Calculated properties

(0 1 0) intermetallic WMo surface (No. 74), 6.7 Å thick / PBEsol / mean nearest-neighbour distance: 2.658 Å / vertical distance between the film's topmost and bottommost nuclei: 4.297 Å / separation of the closest pair of atoms: 2.655 Å